Calculated properties

ZrPtAl (P-62m, No. 189), r2SCAN structure by PBEsol + Boltzmann transport with a constant mean free path (remark: not checked against measurements) → transverse orbital magnetoresistance Δρ/ρ at Bλ = 100 T nm (averaged over three axes) 1.1 %, transverse orbital magnetoresistance Δρ/ρ at Bλ = 1000 T nm (averaged over three axes) 35 %, orbital magnetoresistance with field parallel to current (average of three axes, B times mean free path = 100 T nm) 0.48 %, orbital magnetoresistance with field parallel to current (average of three axes, B times mean free path = 1000 T nm) 13 %
YCuAs2 (P4/nmm, No. 129), r2SCAN structure by r2SCAN + Boltzmann transport with a constant mean free path (remark: not checked against measurements) → transverse orbital magnetoresistance Δρ/ρ at Bλ = 100 T nm (averaged over three axes) 1.2 %, transverse orbital magnetoresistance Δρ/ρ at Bλ = 1000 T nm (averaged over three axes) 49 %, orbital magnetoresistance with field parallel to current (average of three axes, B times mean free path = 100 T nm) 0.39 %, orbital magnetoresistance with field parallel to current (average of three axes, B times mean free path = 1000 T nm) 5.2 %
h-ZrRuP, r2SCAN structure by LAK + Boltzmann transport with a constant mean free path (remark: not checked against measurements) → transverse orbital magnetoresistance Δρ/ρ at Bλ = 100 T nm (averaged over three axes) 2.4 %, transverse orbital magnetoresistance Δρ/ρ at Bλ = 1000 T nm (averaged over three axes) 55 %, orbital magnetoresistance with field parallel to current (average of three axes, B times mean free path = 100 T nm) 1.2 %, orbital magnetoresistance with field parallel to current (average of three axes, B times mean free path = 1000 T nm) 27 %
YNi2B2C (I4/mmm), r2SCAN structure by HSE06 + Boltzmann transport with a constant mean free path (remark: not checked against measurements) → transverse orbital magnetoresistance Δρ/ρ at Bλ = 100 T nm (averaged over three axes) 1.4 %, transverse orbital magnetoresistance Δρ/ρ at Bλ = 1000 T nm (averaged over three axes) 32 %, orbital magnetoresistance with field parallel to current (average of three axes, B times mean free path = 100 T nm) 0.56 %, orbital magnetoresistance with field parallel to current (average of three axes, B times mean free path = 1000 T nm) 16 %
α-ZrSi, r2SCAN structure, axes b < c < a by LAK + Boltzmann transport with a constant mean free path (remark: not checked against measurements) → transverse orbital magnetoresistance Δρ/ρ at Bλ = 100 T nm (averaged over three axes) 4.2 %, transverse orbital magnetoresistance Δρ/ρ at Bλ = 1000 T nm (averaged over three axes) 130 %, orbital magnetoresistance with field parallel to current (average of three axes, B times mean free path = 100 T nm) 1.9 %, orbital magnetoresistance with field parallel to current (average of three axes, B times mean free path = 1000 T nm) 36 %
Ir2Al9 (P21/c, No. 14), r2SCAN structure, axes a < b < c by r2SCAN+SOC + Boltzmann transport with a constant mean free path (remark: not checked against measurements) → transverse orbital magnetoresistance Δρ/ρ at Bλ = 100 T nm (averaged over three axes) 2.8 %, transverse orbital magnetoresistance Δρ/ρ at Bλ = 1000 T nm (averaged over three axes) 67 %, orbital magnetoresistance with field parallel to current (average of three axes, B times mean free path = 100 T nm) 1.1 %, orbital magnetoresistance with field parallel to current (average of three axes, B times mean free path = 1000 T nm) 21 %
Ir5Sn7 (I4mm, No. 107), r2SCAN structure by r2SCAN + Boltzmann transport with a constant mean free path (remark: not checked against measurements) → transverse orbital magnetoresistance Δρ/ρ at Bλ = 100 T nm (averaged over three axes) 1.3 %, transverse orbital magnetoresistance Δρ/ρ at Bλ = 1000 T nm (averaged over three axes) 27 %, orbital magnetoresistance with field parallel to current (average of three axes, B times mean free path = 100 T nm) 0.68 %, orbital magnetoresistance with field parallel to current (average of three axes, B times mean free path = 1000 T nm) 14 %
Na2AuSn3 (P63/mmc), r2SCAN structure by HSE06 + Boltzmann transport with a constant mean free path (remark: not checked against measurements) → transverse orbital magnetoresistance Δρ/ρ at Bλ = 100 T nm (averaged over three axes) 7.6 %, transverse orbital magnetoresistance Δρ/ρ at Bλ = 1000 T nm (averaged over three axes) 160 %, orbital magnetoresistance with field parallel to current (average of three axes, B times mean free path = 100 T nm) 3.9 %, orbital magnetoresistance with field parallel to current (average of three axes, B times mean free path = 1000 T nm) 45 %
Rb2Au3Tl (Pmma, No. 51), r2SCAN structure, axes a < b < c by r2SCAN+SOC + Boltzmann transport with a constant mean free path (remark: not checked against measurements) → transverse orbital magnetoresistance Δρ/ρ at Bλ = 100 T nm (averaged over three axes) 3.3 %, transverse orbital magnetoresistance Δρ/ρ at Bλ = 1000 T nm (averaged over three axes) 150 %, orbital magnetoresistance with field parallel to current (average of three axes, B times mean free path = 100 T nm) 0.60 %, orbital magnetoresistance with field parallel to current (average of three axes, B times mean free path = 1000 T nm) 11 %
YMg4Cu (Cmmm), r2SCAN structure, axes c < a < b by r2SCAN+SOC + Boltzmann transport with a constant mean free path (remark: not checked against measurements) → transverse orbital magnetoresistance Δρ/ρ at Bλ = 100 T nm (averaged over three axes) 8.0 %, transverse orbital magnetoresistance Δρ/ρ at Bλ = 1000 T nm (averaged over three axes) 110 %, orbital magnetoresistance with field parallel to current (average of three axes, B times mean free path = 100 T nm) 4.1 %, orbital magnetoresistance with field parallel to current (average of three axes, B times mean free path = 1000 T nm) 38 %
Cs2Cu5Se4 (Cmcm, No. 63), r2SCAN structure, axes a < c < b by PBEsol + Boltzmann transport with a constant mean free path (remark: not checked against measurements) → transverse orbital magnetoresistance Δρ/ρ at Bλ = 100 T nm (averaged over three axes) 2.9 %, transverse orbital magnetoresistance Δρ/ρ at Bλ = 1000 T nm (averaged over three axes) 75 %, orbital magnetoresistance with field parallel to current (average of three axes, B times mean free path = 100 T nm) 1.3 %, orbital magnetoresistance with field parallel to current (average of three axes, B times mean free path = 1000 T nm) 21 %
delta-Ga, r2SCAN structure by LAK + Boltzmann transport with a constant mean free path (remark: not checked against measurements) → transverse orbital magnetoresistance Δρ/ρ at Bλ = 100 T nm (averaged over three axes) 9.2 %, transverse orbital magnetoresistance Δρ/ρ at Bλ = 1000 T nm (averaged over three axes) 120 %, orbital magnetoresistance with field parallel to current (average of three axes, B times mean free path = 100 T nm) 5.3 %, orbital magnetoresistance with field parallel to current (average of three axes, B times mean free path = 1000 T nm) 54 %